We ran HSE06 hybrid DFT on Sc₂FeCoO₆ [R3, #146] and found that its max. atomic spin moment ms is 4.000 μB.

We ran r2SCAN meta-GGA on a (001)-oriented Na₂LiNi₃O₆ surface [P-1, #2] (18.6 Å film) and found that its max. atomic spin moment ms is 0.864 μB.

When manganese silicon nitride (MnSiN₂) [Pna2₁, #33] is calculated with r2SCAN+rVV10, the max. atomic spin moment ms is 3.860 μB.

When Se on the Cl site (SeCl) in CsCl-type potassium chloride (1 in 16) is calculated with DFT (PBEsol) (remark: doubtful: two programs disagree under PBEsol), the max. atomic spin moment ms is 0.456 μB.

We ran WC on a (110)-oriented VNiSi surface [F-43m, #216] (5.8 Å film) and found that its max. atomic spin moment ms is 0.941 μB.

We ran DFT (PBEsol) on CrBO3 [R-3c] and found that its max. atomic spin moment ms is 2.421 μB.

When Ge substituting for In (next to 1 As and 3 P) in In2PAs [P3m1] (5.56% Ge) is calculated with HSE06 hybrid DFT, the max. atomic spin moment ms is 0.098 μB.

We ran PBE+D3(BJ) on Bi on the Se site (Bi_Se) in WVS₃Se [P3m1, #156] (1 in 4) and found that its max. atomic spin moment ms is 0.298 μB.

Experimentally, FeCo (Pm-3m) has an ordered moment of 2.9 μB (for Fe, ordered alloy, neutron diffraction and magnetometer). When FeCo [Pm-3m, #221] is calculated with r2SCAN meta-GGA, the max. atomic spin moment ms is 2.989 μB.

When Ba₂Mn₂OSe₂F₂ [I4/mmm, #139] is calculated with AM05, the max. atomic spin moment ms is 4.314 μB.

When KMnS₂ [C2/c, #15] is calculated with HSE06 hybrid DFT, the max. atomic spin moment ms is 2.103 μB.

We ran BLYP on Ba2MnO3 [C2/c] (remark: not the ground state) and found that its max. atomic spin moment ms is 4.203 μB.